{"formula": "CoIr2", "sg": "Cm, #8", "xc": "DFT (r2SCAN)", "n(Co 3d) per atom summed over filled states": 7.6, "occupied Co 3d band centre relative to EF [eV]": -2.85, "n(Ir 5d) per atom summed over filled states": 7.9, "occupied Ir 5d band centre relative to EF [eV]": -3.87}